{"compound": "ZnCdO4", "space_group": "P21/c", "method": "r2SCAN", "theoretical band gap [eV]": 2.3}
{"compound": "AlAuNb", "space_group": "I4mm", "system": "neutral Au monovacancy, vs. pure elements, 27 atoms/cell", "method": "HSE06", "remark": "doubtful: it includes the strain energy of another functional's geometry", "formation energy [eV]": 1.3}
{"compound": "Br2Cl5Cs8Se", "space_group": "C2/m", "system": "close dopant pair", "method": "HSE06", "lattice constant a [Å]": 17.54, "lattice constant b [Å]": 20.40, "lattice constant c [Å]": 10.08, "shortest distance between the two Se atoms [Å]": 5.042}
{"compound": "Mo3Ta2V", "space_group": "R-3m", "method": "PBEsol", "longitudinal speed of sound in a polycrystal [km/s]": 5.357, "transverse speed of sound in a polycrystal [km/s]": 2.521, "elastic Debye temperature [K]": 334.4}
{"compound": "ZrW2MoSe5S3", "space_group": "Pm", "method": "r2SCAN+D3(BJ)", "volume [Å³/atom]": 21}
{"compound": "MoS6WZr", "space_group": "Cm", "system": "ultrathin sheet, layer count 1", "method": "HSE06+D3", "theoretical smallest direct gap [eV]": 0.987}
{"compound": "NaO6Pb2Sc", "space_group": "R3", "method": "r2SCAN", "theoretical widest gap near the Fermi level [eV]": 1.313, "theoretical gap between filled and empty levels [eV]": 1.313}
{"compound": "BaMnS4Y", "space_group": "P21/m", "system": "neutral Y-on-Mn antisite, calculated in a cell of 28 atoms", "method": "r2SCAN", "density of states within about 0.4 eV of the Fermi level [states/eV per atom]": 0.112, "spin polarisation near the Fermi level [%]": 97.65, "net spin moment of the cell [μB]": 12, "largest spin moment on one atom [μB]": 3.566}